Simulation summary

Experiment gives unstrained AlAs (F-43m) a band gap of 2.17 eV (298 K). Calculations on zinc-blende aluminium arsenide (uniaxial strain ∥ [110]: +1.5%) with GW (G₀W₀@PBE) yield a calculated E_gap of 1.96 eV.
Experimentally, unstrained SiC (3C, F-43m) has a Debye temperature of 1200 K. Experimentally, unstrained SiC (cubic, F-43m) has a longitudinal speed of sound of 11.2 km/s. Experimentally, unstrained SiC (phase not stated) has a transverse speed of sound of 7485 m/s (ceramic). Experimentally, unstrained SiC (β, cubic, F-43m) has a Poisson's ratio of 0.16 (polycrystal, CVD material). With DFT-PBEsol, we obtain for 3C-carborundum (uniaxial strain ∥ [001]: -1%) a Hill-averaged Poisson ratio of 0.174, an isotropic aggregate V_P of 12.13 km/s, a transverse elastic wave velocity in the polycrystal of 7.620 km/s and a Debye temperature Θ_D from the average sound velocity of 1149 K.
With PBE+SOC, we obtain for Hf3MoN4 [P-6m2] (on the lattice of Hf3ZrN4) a N(E) within ~0.2 eV of E_F of 0.576 states/eV per atom.
When unstrained CaF2 (fluorite, Fm-3m) is measured, the smallest direct gap is 11.7 eV (single crystal, Γ15-Γ1 interband transition, above exciton peak, reflection spectra). With DFT-r2SCAN, we obtain for cubic calcium difluoride (+1.5% (001) biaxial strain) a calculated smallest valence-to-conduction band gap at the same k-point of 8.075 eV.